First-principles data

Compound, Symmetry, Case, Theory, Remark, Total spin moment per cell [Bohr magnetons], Largest atomic spin magnetic moment [Bohr magnetons]
ordered Na0.75Li0.25I, "P-43m, cubic", "neutral lithium vacancy, 32-atom cell", PBE+U, -, 0.996, 0.120
K2CuAs, "Cmcm, orthorhombic", "neutral arsenic vacancy, 32-atom cell", PBE+D3(BJ), "doubtful: the moment doesn't fit the electron count, so bands are partly filled on this k-mesh", 0.893, 0.027
CaMgCl4, C2/m, "Se substituting for Cl (next to 1 Ca and 2 Mg), 1 in 24", optB88-vdW, -, 1, 0.470
CoRu7Ge4Si4, P1, close pair, DFT (LDA), "doubtful: the moment doesn't fit the electron count, so bands are partly filled on this k-mesh", 1.324, 0.537
Mg7Ge7C2N12, "R-3, rhombohedral", far pair, DFT-PBE, -, 2, 0.411
zinc-blende aluminium phosphide, "F-43m, cubic", "neutral phosphorus vacancy, 54-atom cell", DFT-PBE, "doubtful: the moment doesn't fit the electron count, so bands are partly filled on this k-mesh", 0.750, 0.038
ZrTiS2Se2, P3m1, "neutral S vacancy (next to 3 Ti), under -3% of biaxial strain in the (0001) plane, 24-atom cell", DFT (LDA), "doubtful: the moment doesn't fit the electron count, so bands are partly filled on this k-mesh", 0.956, 0.249
rock-salt strontium telluride, -, "iodine-for-tellurium substitution, 1 in 16", rSCAN, doubtful, 0.009, 0.000
sinoite (disilicon dinitride oxide), -, "boron-for-silicon substitution, 1 in 12", PW91, -, 0.999, 0.272
wurtzite BP, P63mc, "neutral B-on-P antisite, 36-atom cell", DFT-PBE, -, 0.004, 0.001
In2GaAlN4, "Pm, monoclinic", "magnesium-for-aluminum substitution, 1 in 4", AM05, doubtful, 0.000, 0.000
Si3Ge2Sn, "P3m1, trigonal", "arsenic-for-germanium substitution (next to 4 Si), under +1% of biaxial strain in the (0001) plane (on the ordered crystal's own axes), 1 in 8", DFT (LDA), doubtful, 0.000, 0.000
InGaO3, "R3c, rhombohedral", "neutral gallium vacancy, 40-atom cell", DFT-PBEsol, -, 2.999, 0.327
Mg2Zn2S3Se, "P3m1, trigonal", "antimony-for-sulfur substitution (next to 1 Mg and 3 Zn), under +1.6% of biaxial strain in the (0001) plane (on the ordered crystal's own axes), 16.7% Sb", DFT-PBE, doubtful, 0.306, 0.106
B1 lithium chloride, -, "magnesium-for-lithium substitution, 1 in 27", DFT-PBEsol, -, 1, 0.289
In2AlP2Sb, P3m1, "Ru substituting for In (site 3 of 4), 1 in 12", DFT-PBE, "doubtful: the moment doesn't fit the electron count, so bands are partly filled on this k-mesh", 0.627, 0.281